{"compound": "tetragonal HfTi3O8", "space_group": "P-4m2, #115", "system": "-0.5% equibiaxial strain in (100)", "method": "DFT (PBEsol)", "strain energy [meV/atom]": 0.678, "average in-plane stress (tensile positive) [GPa]": -1.637}
{"compound": "Hf5NbC3N3", "space_group": "P3m1", "system": "+1% biaxial strain in the (0001) plane", "method": "DFT (PBE)", "V/N [Å3/atom]": 12.1}
{"compound": "monoclinic GeSiN2O", "space_group": "Cm, #8", "system": "ε_biax = -2.25% in the (100) plane, all other strains zero", "method": "DFT-LDA", "orientationally averaged effective hole mass (harmonic average) [m0]": 1.837}
{"compound": "CdHgTe2", "space_group": "P-4m2", "method": "r2SCANh", "calculated energy gap [eV]": 0.83}
{"compound": "alpha-GeTe", "method": "DFT (PBEsol)", "calculated smallest direct gap [eV]": 0.508}
{"compound": "Al2Co", "space_group": "I4/mmm", "method": "DFT (PBEsol)", "average DOS within approximately ±0.2 eV of the Fermi level [states/eV per atom]": 0.495, "mean carrier speed at the Fermi energy [10⁵ m/s]": 3.185}
{"compound": "monoclinic Y6ScGaN8", "space_group": "C2/m, #12", "system": "-1% [001] uniaxial strain", "method": "DFT (PBE)", "orientationally averaged effective hole mass (harmonic average) [m0]": 0.423, "strain energy [meV/atom]": 1.049, "axial stress under uniaxial loading (tensile positive) [GPa]": -2.348}
{"compound": "rhombohedral BiSb3Se3Te3", "space_group": "R3m, #160", "system": "+2.4% equibiaxial strain in (001)", "method": "MACE-MPA-0+D3(BJ) (machine-learned potential)", "V/N [Å3/atom]": 29.8}